Calculated properties

- AgMg₂GaSe₄ [I-42m], gap: G0W0, wavelength: 532, pitch: 239, height: 266: r2SCAN with the gap of G0W0@r2SCAN, with independent particles film's refractive index n at 532 nm 2.41, film's extinction coefficient k at 532 nm 0.00